Simulation summary

## SrAg2O4 [I4_1/a], n-type carriers
HSE06 + spin-orbit coupling results
(PF/τ)_max (300 K): 7.3 ×10¹⁰ W/(m K² s)
(PF/τ)_max (600 K): 16 ×10¹⁰ W/(m K² s)
(PF/τ)_max (900 K): 21 ×10¹⁰ W/(m K² s)

## Ag2MgSiS4 [I-42m]
r2SCAN results
one-dimensional rms displacement of Ag atoms at 298 K: 0.180 Å
one-dimensional rms displacement of Mg atoms at 298 K: 0.127 Å
one-dimensional rms displacement of Si atoms at 298 K: 0.099 Å
one-dimensional rms displacement of S atoms at 298 K: 0.120 Å

## Ti2Pt2AlSb [I-42d]
HSE06 results
optical dielectric constant: 16.8
n: 4.10
birefringence Δn: 0.010
below-gap reflectance: 0.369
electronic polarisability: 22.7 Å³ per formula unit

## AgNiPd2O6 [C2/m]
r2SCAN+U results
average second-order on-site IFC of Ag atoms: 59 N/m
average second-order on-site IFC of Ni atoms: 360 N/m
average second-order on-site IFC of Pd atoms: 591 N/m
average second-order on-site IFC of O atoms: 211 N/m